Crystal & Space group & Functional & V/N [Å³/atom] \\
\hline
cubic Ag1 Cl6 Fr2 In1 & Fm-3m & r²SCAN & 29.6 \\
NiCuAl2 & P4/mmm & PET-OMat-S (machine-learned potential) & 12.5 \\
K2Li2TiSe4 & C222 & r²SCAN & 27.2 \\
As4Se3Te3 & Cm & r²SCAN+D3(BJ) & 25.8 \\